DFT results

According to r2SCAN+rVV10, hexagonal Nb3Te4 [P63/m] (temp. 300 K) has a cubic forces at classical thermal displacements percent of harmonic of 16, a four phonon percent of heat carrying phonons scattering of 3 and a tunnelling percent of conductivity of 4.